Computed values

* MoW(111) surface (space group Cmmm, No. 65): r2SCAN surface formation energy 3.28 J m⁻²
* Co2Fe8Ga (space group C2/m, No. 12): r2SCAN net spin moment 2.27 μ_B/atom
* GeRu2Ti (space group Fm-3m, No. 225): r2SCAN incompressibility 250 GPa
* monoclinic Dy2O3 (space group C2/m): G0W0@r2SCAN (remark: 4f levels left out) calculated G0W0 direct quasiparticle gap 6.49 eV
* Ag2GaZn(102) surface (space group Pmm2, No. 25): r2SCAN+rVV10 surface formation energy 1.03 J m⁻²
* GeS8Si3 (space group P-4, No. 81): r2SCAN+rVV10, at 300 K with vibrations r2SCAN volume at 300 K including vibrational effects 22.36 Å³/atom
* OZr2 (space group I4_1/amd, No. 141): r2SCAN ρ 6.89 g/cc, energy relative to the most stable decomposition products 79 meV/atom, cohesive energy of the solid 6.63 eV atom⁻¹, density of states at the Fermi level 0.33 per eV per atom
* Mo6Se2Te6Th (space group R-3, No. 148): HSE06 calculated lowest direct bandgap 1.18 eV
* BaCs4KNi6O12 (space group P-1, No. 2): r2SCANh site magnetic moment (max.) 1.61 Bohr magnetons, μ_0M_s 0.00 T, lowest energy among non-FM spin configurations, referenced to FM -16 meV per magnetic atom
* Be3Cu12Si4 (space group I-43d, No. 220), wavelength: 633, thickness: 10: r2SCAN, from the optical spectrum free-carrier plasma frequency ωp 3.85 eV
* Sc2MgB6 (space group P6/mmm): r2SCAN volume 9.9 Å³/atom
* DyLuNi3OP3 (space group P4/nmm, No. 129): r2SCAN ρ 8.24 g/cc, energy relative to the most stable decomposition products 35 meV/atom, density of states at the Fermi level 0.44 per eV per atom
* AsPPt (space group P2_13, No. 198), temperature: 300: Boltzmann equation in r2SCAN avg. lattice thermal conductivity (LTC) at 300 K with the r2SCAN meta-GGA 45.2 W/(m K), smallest principal value of the lattice thermal conductivity tensor at 300 K from the Boltzmann transport equation with r²SCAN 45.23 W/(m K), ratio of maximum to minimum directional lattice thermal conductivity at 300 K from the Boltzmann transport equation with the r2SCAN functional 1.00, mean fractional phonon linewidth at T = 300 K from r²SCAN Boltzmann transport calculations 0.17 %, off-diagonal fraction κOD/κL at 300 K (BTE, r2SCAN) 0.10 %
* Y2ScN3 (space group P-3m1): HSE06 calculated lowest direct bandgap 1.64 eV
* C15 Al2Ca (space group Fd-3m, No. 227): r2SCAN E_form -0.36 eV atom⁻¹; vs expt.: formation enthalpy -100 kJ/mol
* TiSn2O6 (space group P42/mnm): TASK calculated Eg 2.70 eV